Simulation summary

Ag1 La1 S1 Se1 in No. 156 by GGA-PBEsol => second-order elastic constant C13 42.12 GPa, second-order elastic constant C33 90.01 GPa, second-order elastic constant C44 6.00 GPa, Poisson's ratio (Hill) 0.385
Ca1 Mg3 in No. 221 by HSE => average volume per atom 27.5 Å³ per atom
CuSc4AlTe8 in P-42m by PET-OMat-S (machine-learned potential) => second-order elastic constant C11 20.65 GPa, second-order elastic constant C12 13.17 GPa, second-order elastic constant C13 15.79 GPa, second-order elastic constant C33 27.79 GPa, second-order elastic constant C44 -8.29 GPa
Ga4 In1 P1 Sb4 in No. 82 by PET-MAD-S 1.6 (machine-learned potential) (remark: without LO-TO splitting) => highest optical phonon frequency at Γ 318 cm^-1